Simulation summary

When rhombohedral magnesium tin nitride (MgSnN2) [R-3m] is calculated with r2SCAN+rVV10, the density is 6.38 g/cm³, the energy above competing phases is 38 meV/atom and the cohesive energy is 4.24 eV/atom.
We ran DFT (r2SCAN) on triclinic Ag8Mg3Ga4NbF28 [P1] and found that its density is 5.31 g/cm³, its energy above competing phases is 91 meV/atom and its cohesive energy is 4.10 eV/atom.
When orthorhombic CsLaCdS3 [Cmcm] is calculated with r2SCAN+rVV10, the density is 4.36 g/cm³, the energy above competing phases is 6 meV/atom and the cohesive energy is 4.32 eV/atom.
When trigonal barium calcium niobate (Ba3CaNb2O9) [P-3m1] is calculated with DFT (r2SCAN), the density is 5.87 g/cm³, the energy above competing phases is -58 meV/atom and the cohesive energy is 6.34 eV/atom.
As measured, K2SnO3 (Pnma) has a density of 3.83 g/cm³ (X-ray density, X-ray diffraction). We ran DFT (r2SCAN) on orthorhombic potassium stannate (K2SnO3) [Pnma] and found that its density is 3.88 g/cm³, its energy above competing phases is -22 meV/atom and its cohesive energy is 4.03 eV/atom.
When triclinic Ba3Bi2RuO9 [P-1] is calculated with DFT (r2SCAN), the density is 7.59 g/cm³, the energy above competing phases is 2 meV/atom and the cohesive energy is 4.86 eV/atom.
When monoclinic Ag16Hg8MnSn7Se32 [Cm] is calculated with r2SCAN+rVV10, the density is 6.40 g/cm³, the energy above competing phases is 29 meV/atom, the cohesive energy is 2.93 eV/atom and the states at Fermi level is 0.12 per eV per atom.
When hexagonal Hf5CSb3 [P6_3/mcm] is calculated with DFT (r2SCAN), the density is 12.17 g/cm³, the energy above competing phases is 52 meV/atom, the cohesive energy is 5.89 eV/atom and the states at Fermi level is 0.67 per eV per atom.
We ran optB86b-vdW on rhombohedral In3Te4 [R-3m] and found that its density is 6.56 g/cm³, its energy above competing phases is -7 meV/atom and its states at Fermi level is 0.22 per eV per atom.
We ran r2SCAN+rVV10 on hexagonal Sr3(BO3)As [P6_3/mmc] and found that its density is 4.25 g/cm³, its energy above competing phases is -49 meV/atom and its cohesive energy is 5.61 eV/atom.
Measurements on K2TiO3 (orthorhombic, Cmcm) find a density of 3.1 g/cm³ (298 K). We ran r2SCAN+rVV10 on K2TiO3 [Pnma] and found that its density is 2.69 g/cm³, its energy above competing phases is 117 meV/atom and its cohesive energy is 5.13 eV/atom.
When rhombohedral SrCu2Ga [R-3m] is calculated with DFT-PBEsol, the density is 5.83 g/cm³, the energy above competing phases is -23 meV/atom and the states at Fermi level is 0.47 per eV per atom.
We ran DFT (r2SCAN) on PrRhSi2 [Cmcm] and found that its density is 6.60 g/cm³, its energy above competing phases is 1 meV/atom and its states at Fermi level is 0.43 per eV per atom.
When K2(NO2)(NO3) [Ima2] is calculated with DFT (r2SCAN), the density is 2.24 g/cm³, the energy above competing phases is 30 meV/atom and the cohesive energy is 3.83 eV/atom.
We ran r2SCAN+rVV10 on hexagonal Sc2Co3Si [P6_3/mmc] and found that its density is 5.95 g/cm³, its energy above competing phases is 13 meV/atom, its cohesive energy is 5.23 eV/atom and its states at Fermi level is 0.68 per eV per atom.
Measurements on Al2Si2O7 (metakaolinite) find a density of 2.6 g/cm³ (298 K). When Al2Si2O7 [C2/c] is calculated with DFT (r2SCAN), the density is 3.19 g/cm³, the energy above competing phases is 8 meV/atom and the cohesive energy is 6.46 eV/atom.
We ran r2SCAN+rVV10 on Ag2ZnGeTe4 [I-4] and found that its density is 5.97 g/cm³, its energy above competing phases is -2 meV/atom and its cohesive energy is 2.93 eV/atom.
We ran DFT (r2SCAN) on trigonal K3YV2O8 [P-3m1] and found that its density is 3.17 g/cm³, its energy above competing phases is 6 meV/atom and its cohesive energy is 5.57 eV/atom.
We ran DFT (r2SCAN) on cubic CoNi3Si8 [Pm-3m] (NM calculation) and found that its density is 4.98 g/cm³, its cohesive energy is 5.07 eV/atom and its states at Fermi level is 0.139 per eV per atom.
When orthorhombic Mn5Ga3 [Cmmm] is calculated with DFT (r2SCAN), the density is 7.10 g/cm³, the energy above competing phases is 25 meV/atom, the cohesive energy is 3.26 eV/atom and the states at Fermi level is 0.58 per eV per atom.
When hexagonal Pd5AgSn3 [P6_3/mcm] is calculated with DFT (r2SCAN), the density is 10.72 g/cm³, the energy above competing phases is 23 meV/atom, the cohesive energy is 4.10 eV/atom and the states at Fermi level is 0.28 per eV per atom.
In experiments on Nb3P (P42/n), the density is 7.875 g/cm³ (X-ray). When tetragonal Nb3P [P4_2/n] is calculated with DFT (r2SCAN), the density is 7.82 g/cm³, the energy above competing phases is -30 meV/atom, the cohesive energy is 6.40 eV/atom and the states at Fermi level is 0.63 per eV per atom.
When A15 V3Ni is calculated with r2SCAN+rVV10, the density is 7.09 g/cm³, the energy above competing phases is -40 meV/atom, the cohesive energy is 5.10 eV/atom and the states at Fermi level is 0.98 per eV per atom.
We ran DFT (r2SCAN) on triclinic AgHf12Sn3O32 [P1] and found that its density is 8.87 g/cm³, its energy above competing phases is 75 meV/atom and its cohesive energy is 6.88 eV/atom.